DFT results

At the PBE level, TiVSi4 (space group F222) shows an average DOS within approximately ±0.4 eV of the Fermi level of 0.365 states/eV per atom.
At the r2SCAN level, Ag₆Pb₆Au₂BiSb (space group No. 38) shows an average DOS within approximately ±0.4 eV of the Fermi level of 0.335 states/eV per atom.